## amorphous In-Ga-Zn oxide (In:Ga:Zn = 2:3:1), O atom (bonded to 1 In and 2 Ga; 3.97 Å from the defect) at an O vacancy holding one H (charge +1; as H on metal; the missing O was bonded to 1 In, 1 Ga and 2 Zn; nearest metals Zn at 1.9 Å, Zn at 2.0 Å, Ga at 2.1 Å, In at 2.4 Å and In at 3.3 Å)
LAK on r2SCAN geometries results
remark: such values missed their lab check; a learned potential made the glass
quadrupole coupling C_Q of ¹⁷O: 4.39 MHz

## amorphous In-Ga-Zn oxide (In:Ga:Zn = 3:1:1), O atom (bonded to 2 In and 2 Zn; to 2 In and 1 Zn without the defect; 2.63 Å from the defect) at an O vacancy holding one H (charge -1; as H on metal; the missing O was bonded to 2 In and 2 Zn; nearest metals Zn at 1.7 Å, In at 2.2 Å, Zn at 2.3 Å, In at 2.6 Å and Zn at 3.7 Å)
DFT (r2SCAN) results
remark: such values missed their lab check; a learned potential made the glass; it may ionize in a larger cell; metals trap two of the electrons, and in HSE06 such forms are almost never as stable as charge +1
quadrupole coupling C_Q of ¹⁷O: 2.73 MHz
field-gradient asymmetry η: 0.20

## amorphous InGaZnO_x (In/Ga/Zn molar ratio 1/3/6), O atom (bonded to 4 Zn; 3.10 Å from the defect) at an O vacancy holding one H (charge -1; as H on metal; the missing O was bonded to 2 Ga and 1 Zn; nearest metals Ga at 1.7 Å, Zn at 1.9 Å, Ga at 2.5 Å, Zn at 3.2 Å and Ga at 3.3 Å)
DFT (r2SCAN) results
remark: such values missed their lab check; a learned potential made the glass; it may ionize in a larger cell; metals trap two of the electrons, and in HSE06 such forms are almost never as stable as charge +1
quadrupole coupling C_Q of ¹⁷O: 1.30 MHz
field-gradient asymmetry η: 0.42

## amorphous InGaZnO_x (In/Ga/Zn molar ratio 1/4/1), O atom (bonded to 1 Ga and 3 Zn; 3.67 Å from the defect) at interstitial H (charge +1; as a hydroxyl; nearest metals Ga at 2.3 Å, Ga at 2.4 Å, Ga at 2.7 Å, Ga at 3.0 Å and Ga at 3.0 Å)
DFT (r2SCAN) results
remark: such values missed their lab check; a learned potential made the glass; the sign means little, as η is near 1
quadrupole coupling C_Q of ¹⁷O: 3.42 MHz
field-gradient asymmetry η: 0.99

## amorphous In-Zn oxide (In:Zn = 2:1), O atom (bonded to 3 In and 1 Zn; 3.99 Å from the defect) at an O vacancy holding two H (charge +2; as one H on metal and a hydroxyl; the missing O was bonded to 2 In and 2 Zn; nearest metals Zn at 2.2 Å, In at 2.2 Å, Zn at 2.3 Å, In at 2.6 Å and In at 2.9 Å)
DFT (r2SCAN) results
remark: such values missed their lab check; a learned potential made the glass; includes a lasting rearrangement of the glass
quadrupole coupling C_Q of ¹⁷O: -0.86 MHz
field-gradient asymmetry η: 0.45

## amorphous In-Ga-O with In:Ga = 3:1, O atom (bonded to 3 In; to 4 In without the defect; 3.35 Å from the defect) at interstitial H (charge -1; as a hydroxyl; nearest metals In at 2.6 Å, In at 2.6 Å, In at 3.0 Å, In at 3.0 Å and Ga at 3.2 Å)
LAK on r2SCAN geometries results
remark: such values missed their lab check; a learned potential made the glass; it may ionize in a larger cell; metals trap two of the electrons, and in HSE06 such forms are almost never as stable as charge +1; includes a lasting rearrangement of the glass
quadrupole coupling C_Q of ¹⁷O: 4.80 MHz

## amorphous InGaZnO_x (In/Ga/Zn molar ratio 5/1/6), O atom (bonded to 4 In; 3.36 Å from the defect) at an O vacancy (charge +2; the missing O was bonded to 1 In and 3 Zn; nearest metals Zn at 2.2 Å, In at 2.3 Å, Zn at 2.3 Å, Zn at 2.9 Å and Zn at 3.7 Å)
HSE06 on r2SCAN geometries results
remark: such values missed their lab check; a learned potential made the glass; includes a lasting rearrangement of the glass
quadrupole coupling C_Q of ¹⁷O: -1.74 MHz

## amorphous InGaZnO_x (In/Ga/Zn molar ratio 3/2/1), O atom (bonded to 3 In and 1 Zn; 3.43 Å from the defect) at interstitial H (charge -1; as a hydroxyl; nearest metals Ga at 2.3 Å, In at 2.5 Å, Ga at 2.5 Å, In at 2.6 Å and In at 2.9 Å)
LAK on r2SCAN geometries results
remark: such values missed their lab check; a learned potential made the glass; metals trap two of the electrons, and in HSE06 such forms are almost never as stable as charge +1; includes a lasting rearrangement of the glass
quadrupole coupling C_Q of ¹⁷O: 2.67 MHz